{"compound": "Hg3STe2", "space_group": "I-4m2", "system": "(100) surface, 6.7 Å film", "method": "TASK", "electron affinity χ [eV]": 4.14}
{"compound": "(1 1 0)-oriented OsK₂Br₆ surface", "space_group": "C2/m", "system": "5.9 Å thick", "method": "mBEEF", "electron affinity χ [eV]": 5.44}
{"compound": "GeP", "space_group": "R-3m", "system": "isolated sheet, 2-layer", "method": "optB86b-vdW", "electron affinity χ [eV]": 4.81}
{"compound": "(1 1 0)-oriented V₂CuO₆ surface", "space_group": "P-1", "system": "6.4 Å thick", "method": "PBEsol", "electron affinity χ [eV]": 6.74}
{"compound": "SnPtSSe3", "space_group": "Cm", "system": "sheet, 2 layers", "method": "vdW-DF2", "remark": "doubtful", "electron affinity χ [eV]": 5.60}
{"compound": "AlInSe₃", "system": "neutral Se vacancy (next to 3 Al) in a sheet, 45-site supercell", "method": "LDA", "remark": "doubtful", "electron affinity χ [eV]": 5.87}
{"compound": "(11-20)-oriented LaCaPTe surface", "space_group": "R3m", "system": "6.5 Å thick", "method": "mBEEF", "electron affinity χ [eV]": 2.99}
{"compound": "Na2Li2PbSb2", "space_group": "R-3m", "system": "(0001) surface, 8.4 Å film", "method": "optB88-vdW", "electron affinity χ [eV]": 2.12}
{"compound": "NaGaO2", "space_group": "I-42d", "system": "(110) surface, 7.3 Å film", "method": "SCAN", "electron affinity χ [eV]": 3.08}
{"compound": "(11-20)-oriented PbGeTeO₆ surface", "space_group": "P312", "system": "10.2 Å thick", "method": "r2SCAN+rVV10", "electron affinity χ [eV]": 4.58}
{"compound": "(11-20)-oriented HgCaI₂ surface", "space_group": "R-3m", "system": "15.4 Å thick", "method": "PBEsol", "remark": "doubtful: this method may have relaxed the cell to another structure than the given one", "electron affinity χ [eV]": 2.61}
{"compound": "(1 1 0)-oriented RhKRb₂F₆ surface", "space_group": "Fm-3m", "system": "6.3 Å thick", "method": "r²SCAN", "electron affinity χ [eV]": 1.99}
{"compound": "(11-20)-oriented SnGe₃S₂Se₂ surface", "space_group": "R3m", "system": "7.8 Å thick", "method": "r²SCAN", "electron affinity χ [eV]": 3.95}
{"compound": "(1 1 0)-oriented ordered Cd₀.₅Zn₀.₅S surface", "space_group": "I-42d", "system": "7.9 Å thick", "method": "PBEsol", "electron affinity χ [eV]": 4.06}
{"compound": "BiSbSe₃", "space_group": "Pmn2₁", "system": "isolated sheet, 1-layer slab", "method": "HSEsol", "remark": "doubtful", "electron affinity χ [eV]": 4.34}
{"compound": "(1 0 1)-oriented TiZr₂O₆ surface", "space_group": "P4₂/mnm", "system": "8.5 Å thick", "method": "HISS", "electron affinity χ [eV]": 3.15}
{"compound": "RbMgSb", "space_group": "P4/nmm", "system": "(100) surface, 7.3 Å film", "method": "TM", "electron affinity χ [eV]": 2.76}
{"compound": "(0 0 1)-oriented SnTiS₄ surface", "space_group": "P2₁/c", "system": "6.1 Å thick", "method": "HSE06", "remark": "doubtful: the cells may differ in a second way, such as a distortion that only some of them made, so their differences needn't come from the stated change", "electron affinity χ [eV]": 4.07}
{"compound": "(0 1 0)-oriented AlGa₃BAs₅ surface", "space_group": "Cm", "system": "3.9 Å thick", "method": "mBEEF", "electron affinity χ [eV]": 3.83}
{"compound": "(1 1 0)-oriented FeF₂ surface", "space_group": "C2/m", "system": "3.7 Å thick", "method": "r²SCAN", "remark": "not the ground state", "electron affinity χ [eV]": 4.75}
{"compound": "(1 0 0)-oriented Al₄GaPAs₄ surface", "space_group": "Imm2", "system": "8.0 Å thick", "method": "r²SCAN", "electron affinity χ [eV]": 4.06}
{"compound": "(0 1 0)-oriented Al₂InSb₃ surface", "space_group": "Cc", "system": "13.3 Å thick", "method": "HISS+SOC", "electron affinity χ [eV]": 3.88}
{"compound": "(0 1 0)-oriented CuYO₃ surface", "space_group": "Pbcm", "system": "12.1 Å thick", "method": "r2SCAN+rVV10", "electron affinity χ [eV]": 4.85}
{"compound": "(0 1 0)-oriented CdMgSSe surface", "space_group": "Pmc2₁", "system": "14.4 Å thick", "method": "HISS", "electron affinity χ [eV]": 3.89}